Rh(111) with no preadsorbed species, band of the bend of CH bonded to two C and Co (the 5th highest in wavenumber of 6 such; 2 modes per cell) at the reacting site after the step CoCp(CO)2 → Co(C5H5)(CO)* + CO*, 1.0 nm² cell by rev-vdW-DF2 (remark: not checked against measurements; the product may have lower forms) → out-of-plane IR intensity per cell 0.7 km/mol
monolayer of NbOI2-type NbOClI (Cl and I on alternate bridges, with the metals paired across Cl), relaxed from a polar start by r²SCAN+rVV10 (remark: not checked against measurements) → valence band maximum relative to the vacuum above (at X) -6.041 eV, CBM energy at the Y point referenced to the top-surface vacuum level -5.015 eV
hexagonal 2H-MoSe2 (P63/mmc) with Se sites 1% occupied by F (3.2×10²⁰ dopants/cm³), bulk layered crystal, periodic array of neutral dopants, at the undoped r2SCAN+rVV10 lattice, site symmetry m, no spin-orbit coupling by r²SCAN on r²SCAN+rVV10 geometries (remark: not checked against measurements; another form is close in energy, and other methods may prefer it) → net magnetisation per impurity atom 1 μ_B, local spin moment m_F 0.04 μ_B, moment carried by the atoms neighbouring fluorine 0.91 μ_B
hydroxyl-covered hexagonal La2O3(0001) bearing 10.0 OH groups per square nanometer, O atom (in C2H3O2; bonded to C, and to La of the surface; accepting an H bond from O; one of 2 alike) of reacted acetic acid (split into C2H3O2 (on La) and H (on O)), coverage 0.83 per nm² by r²SCAN ΔSCF on r²SCAN+rVV10 geometries (remark: not checked against measurements; one of several forms of this termination; the surface is metastable, as it has a lower form; other products may be lower; a little less sure, as it converged slowly) → chemical shift ΔE_b of the oxygen 1s binding energy relative to oxygen bonded to carbon in AcOH vapour -2.84 eV, O 1s core-level shift minus its initial-state part, relative to O bonded to C in gas-phase AcOH -1.78 eV
clean (110) surface of GaAs strained in-plane by +3.0%, neutral Sb atom on As's site, 1.44 nm² cell by HSE06-D3(BJ)//r²SCAN+rVV10 (remark: r2SCAN+rVV10 missed its lab check) → segregation energy from the sixth atomic layer to the top atomic layer, negative if favourable -0.21 eV, ΔE_seg(L6→L2), negative for favourable segregation -0.01 eV, energy change on moving the atom from the sixth layer to the third layer -0.05 eV, ΔE_seg (L6 → L4), <0 favourable -0.02 eV
amorphous In-Ga-Zn oxide (In:Ga:Zn = 2:1:2), Zn atom (bonded to 5 O; 3.73 Å from the defect) at interstitial H (charge -1; as H on metal; nearest metals Zn at 1.6 Å, In at 1.9 Å, Ga at 3.4 Å, Zn at 3.5 Å and Zn at 3.5 Å) by HSE06 on r²SCAN geometries (remark: such values missed their lab check; a learned potential made the glass; usually not the lowest form at this charge) → electric quadrupole interaction constant C_Q(⁶⁷Zn) 13.9 MHz
interstitial H near the interfaces of Hf0.5Zr0.5O2 on an interfacial SiO2 layer on Si(001), 0.7 Å into the amorphous SiO2 from interface 2, the first interface of SiO2 with Hf0.5Zr0.5O2, bonded to 1 O at charge +1, bonded to 1 Hf at charge -1, Fermi level at the VBM of Si, against H2 molecules by HISS (remark: one site in one model; its depth differs with its charge; not checked against measurements) → formation energy of the defect with charge q = -1 0.81 eV
amorphous InGaZnO4 (cooled at 3 K/ps), Zn atom (neighbours O at 1.88, 1.96 and 1.97 Å; nearest metal Zn at 2.87 Å; 2.32 Å from the defect) at an O vacancy with one H 4.1 Å away (charge 0; as H on metal; the missing O was bonded to 1 In, 1 Ga and 1 Zn; the metals nearest to the vacant site are In at 2.2 Å, Zn at 2.3 Å, In at 2.5 Å, Zn at 2.5 Å and Zn at 3.2 Å) by LAK on r²SCAN geometries (remark: not checked against measurements; a learned potential made the glass; the structure isn't a minimum in HSE06; it may ionize in a larger cell; the isotropic part lacks core polarization; this form is never the stable one in HSE06) → A_iso(⁶⁷Zn) 37.8 MHz, ⁶⁷Zn HFC tensor principal value of least magnitude 35.0 MHz, intermediate-magnitude principal component of the zinc-67 hyperfine interaction 35.2 MHz, ⁶⁷Zn hyperfine principal value (largest in magnitude) 43.1 MHz
a single Re adatom on monolayer 1T-ZrS2 by r²SCAN+rVV10 → nearest S neighbor distance at the minimum-energy binding site 2.27 Å, elevation above the unadsorbed surface's outermost atom at the energetically lowest site 0.56 Å, Bader charge at the most stable site 0.43 e, adatom spin moment magnitude (Hirshfeld) at the preferred adsorption site 0.77 μ_B
hydroxylated monoclinic HfO2(-111), with 2.3 terminal OH and 2.3 bridging OH per nm², reaction O-H* + O-Hf(OtBu)3* → (O)2Hf(OtBu)2* + tBuOH (later ligand exchange; following O-H* + Hf(OtBu)4 → O-Hf(OtBu)3* + tBuOH; the grafted Hf is bonded to two O of the surface), 1.31 nm² cell by RPBE//r²SCAN+rVV10 (remark: not checked against measurements; may be largely strain) → pre-desorption reaction energy (to adsorbed products) 1.12 eV
cation-deficient wurtzite ZnO with 2.08% of cation sites vacant to compensate Sn on 2.08% of cation sites, stress-free, one quasi-random Zn46SnO48 cell by DFT (PBEsol) (remark: not checked against measurements) → lattice parameter a 3.242 Å, c 5.204 Å
NbN in P-6m2, vacancy-mediated migration of sodium, on Nb's site, paired with a vacancy of Nb by RPBE on r²SCAN geometries (remark: the same calculation in r2SCAN missed its lab check; a structure wasn't relaxed in its final electronic state) → activation energy of diffusion at a fixed vacancy concentration 1.97 eV
β-Si3N4(0001) with 6.0 × 10¹⁴ NH2/cm² and 6.0 × 10¹⁴ NH/cm², etch step (*N)2ZrF2 + HF(g) + H2O(g) → (*N)ZrF3 + *NH + H2O(g) (HF breaking the Zr-N back bond, with H2O as the proton's relay; once the site has reacted with 1 HF; Zr in place of the reacting Si atom; the site also has a dative bond to *NH; the site also has a dative bond to *NH2), 1.50 nm² cell by RPBE//r²SCAN+rVV10 (remark: not checked against measurements; a proton is already shared or passed in the adsorbed state) → total binding energy of the two coadsorbed reactants relative to the free molecules and surface (negative if bound) -0.72 eV
polar orthorhombic (Pca21) HfO2 with La on 12.5% of the cation sites and compensating vacancies on 3.12% of the O sites, clamped to the polar phase's (111) plane at +2% biaxial strain, in its own lowest orientation, one quasi-random Hf28La4O62 cell by r²SCAN+rVV10 (remark: not checked against measurements; the best-oriented polar phase is strongly distorted) → calculated bandgap energy (counting any defect levels) 4.46 eV
amorphous Ga-Zn oxide (Ga:Zn = 2:1), O atom (bonded to 3 Ga and 1 Zn; 2.40 Å from the defect) at an O vacancy with one H 3.0 Å away (charge -1; as H on metal; the missing O was bonded to 2 Ga and 2 Zn; the metals nearest to the vacant site are Ga at 1.1 Å, Ga at 1.7 Å, Zn at 2.5 Å, Ga at 3.2 Å and Zn at 3.4 Å) by DFT (r2SCAN) (remark: not checked against measurements; a learned potential made the glass; metals trap two of the electrons; includes a lasting rearrangement of the glass; without the cell's charged background, about 0.2 eV higher per unit of positive charge; with the core hole its sign may differ) → initial-state O 1s core-level binding energy shift relative to the O average in the defect-free film 0.03 eV, ΔE_B(O 1s, initial state) with respect to the same site in the defect-free cell 0.51 eV
bare ZrN(100) surface, ordered monolayer of the amine C8H19N (R-NH2 → RNH2*, R = octyl) by r²SCAN+rVV10 on rev-vdW-DF2 geometries (remark: this kind of calculation missed its lab check) → most stable coverage by energy per molecule (among 3.18, 3.82 and 4.77) 3.18 molecules/nm²
the gas-phase ligand exchange V(N(CH3)2)4 + SiH2Cl2 → V(N(CH3)2)3Cl + SiH2ClN(CH3)2 by ωB97M-V//ωB97X-D3(BJ) (remark: not checked against measurements; part of the path wasn't followed, so the barrier may be higher) → activation enthalpy at 298 K relative to the separated reactants on the doublet surface 19.2 kJ/mol
t-phase ZrO2 (P42/nmc) with 6.25% Ca (cation-site basis) and 3.12% compensating O vacancies (O-site basis), clamped to the polar phase's (001) plane at +2% biaxial strain, in its own lowest orientation, one quasi-random Zr30Ca2O62 cell by HSE06 on r²SCAN+rVV10 geometries (remark: not checked against measurements; the polar phase is strongly distorted; the tetragonal cell is distorted, and is tetragonal only on average) → energy of the highest filled state with respect to the polar Pca2_1 film's, with the anions as the alignment reference -0.05 eV, CBM relative to the polar Pca21 film's CBM, anion-aligned 0.04 eV
β-ZrF4(100) plus one ZrF4 formula unit, reaction Zr(THF)2* + 4 F* → ZrF4(THF)2(g) at the added Zr atom (originally bonded to 6 F), 1.54 nm² cell by ωB97M-V//r²SCAN+rVV10 (remark: not checked against measurements; a state may be metastable) → desorption energy (E_des) of the etch product 3.13 eV
the reaction Ir(CH2CHCH2)* → Ir(CH2CHCH)* + H* on Si-terminated IrSi(011) (axes b < a < c) precovered with 15.3 Si per nm², 1.57 nm² cell by harmonic transition-state theory on r²SCAN+rVV10//rev-vdW-DF2 (remark: the same calculation in rev-vdW-DF2 missed its lab check on clean surfaces' barriers; the surface itself rearranges; an adsorbed state may be short-lived; the layer is metastable) → log10 of the forward rate constant in s⁻¹ at 200 °C -11.9, log10 of the forward rate constant in s⁻¹ at 300 °C -7.6, log10 of the forward rate constant in s⁻¹ at 400 °C -4.5
Si, sulfur on a lattice site, charge +1, 1 unpaired electron by PBEsol (partly with r²SCAN force constants) + T-matrix (remark: not checked against measurements; leaves out scattering by the defect's spin or reorientation; from a small supercell, whose images affect the defect strongly) → lowest frequency of resonant phonon scattering, identified from phase shifts, sharp or broad 6.7 THz
product complex (PC) for HfH2Cl2 + H2 → HfH3Cl + HCl (protolysis, gas phase), singlet by ωB97M-V//ωB97X-D3(BJ) (remark: not checked against measurements) → enthalpy minus the summed enthalpies of the isolated reactants, all at 298 K 176.3 kJ/mol
monoclinic As2Se3 in P2_1/c, nickel interstitial defect by r²SCAN+rVV10 with HSE06 band edges (remark: a lower state may be missing; a further charge may be stable) → highest stable charge state 2 e
a-InZnO (In:Zn = 1:2), In atom (bonded to 4 O; 2.63 Å from the defect) at interstitial H (charge -1; as a hydroxyl; nearest metals Zn at 2.4 Å, Zn at 2.4 Å, In at 2.6 Å, In at 2.7 Å and Zn at 2.7 Å) by DFT (r2SCAN) (remark: such values missed their lab check, which had only other elements; a learned potential made the glass; it may ionize in a larger cell; metals trap two of the electrons, and in HSE06 such forms are almost never as stable as charge +1; includes a lasting rearrangement of the glass) → C_Q(¹¹⁵In) 284 MHz, η_Q 0.53